Simulation summary

Within r2SCAN+rVV10, an O atom (bonded to 3 Al of the surface) of the adsorbed product of the step OMe* → O* + CH3* (earlier: OMe is adsorbed alone) on pristine Al(111) (surface coverage 0.91 nm⁻²) (remark: the product may have lower forms) is found to have a distance from adsorbate O to the bonded surface Al atom of 1.83 Å and a z coordinate relative to the highest non-hydrogen atom of the slab without adsorbate of 0.8 Å.